DFT results

An O atom (bonded to 1 In and 2 Ga; 3.53 Å from the defect) at interstitial H (charge +1; as a hydroxyl; nearest metals Ga at 2.5 Å, Zn at 2.5 Å, Zn at 2.9 Å, In at 3.1 Å and In at 3.4 Å) in low-density a-InGaZnO4 (ρ = 5.24 g/cm³) was studied in LAK on r2SCAN geometries (remark: such values missed their lab check; a learned potential made the glass), where its quadrupole coupling C_Q of ¹⁷O equals 5.93 MHz.